Computed values

- In2GaP2Sb (I-4m2): PBEsol lowest q = 0 optical phonon frequency ν_opt (minus sign if imaginary) 40.99 cm^-1
- tetragonal LaPt2TiZn (I-4m2): PBEsol lowest q = 0 optical phonon frequency ν_opt (minus sign if imaginary) 79.19 cm^-1
- tetragonal AgAl2CuS4 (I-42m): PBEsol lowest q = 0 optical phonon frequency ν_opt (minus sign if imaginary) 68.79 cm^-1
- Mg8Bi (I4/mmm): PET-OMat-S (machine-learned potential) lowest q = 0 optical phonon frequency ν_opt (minus sign if imaginary) 68.11 cm^-1
- tetragonal Co4CuSc5 (P4/mmm): PBEsol lowest q = 0 optical phonon frequency ν_opt (minus sign if imaginary) 62.28 cm^-1
- orthorhombic Co6Ga5Ge (Cmmm): r2SCAN (remark: doubtful) lowest q = 0 optical phonon frequency ν_opt (minus sign if imaginary) 106.3 cm^-1
- rhombohedral AuCoSn6 (R-3): PET-OMat-S (machine-learned potential) lowest q = 0 optical phonon frequency ν_opt (minus sign if imaginary) 36.87 cm^-1
- tetragonal CrMo8 (I4/mmm): SevenNet-l3i5 (machine-learned potential) lowest q = 0 optical phonon frequency ν_opt (minus sign if imaginary) 92.08 cm^-1